rhombohedral NaTmS2(10-14)/orthorhombic LaInO3(100) junction by r²SCAN+rVV10 with HSE06 band edges (remark: 4f levels left out) => VBO (NaTmS2 − LaInO3) 1.46 eV, CBO (NaTmS2 − LaInO3) 0.276 eV
P-43m Cu3NbSe4(110) on Fm-3m RbCl(110) by r²SCAN+rVV10 with HSE06 band edges => VBO (Cu3NbSe4 − RbCl) 2.56 eV, CBO (Cu3NbSe4 − RbCl) -1.58 eV
tetragonal BaO2(001)/cubic CeO2(110) junction by r²SCAN+rVV10 with HSE06 band edges => VBO (BaO2 − CeO2) 0.803 eV, CBO (BaO2 − CeO2) 1.18 eV
tetragonal K2MgH4(001)/rhombohedral InSe(0001) junction by r²SCAN+rVV10 with HSE06 band edges => VBO (K2MgH4 − InSe) 0.865 eV, CBO (K2MgH4 − InSe) 4.34 eV